DFT results

Compound	Symmetry	Case	Theory	EA [eV]	measured
HfO2(0 0 1)	Pbca, orthorhombic	thickness t = 5.0 Å	r²SCAN	3.90	HfO2 (phase not stated): electron affinity 2.5 eV
SrHBr(1 0 0)	P4/nmm, tetragonal	thickness t = 12.5 Å	PBE+D3	1.65	-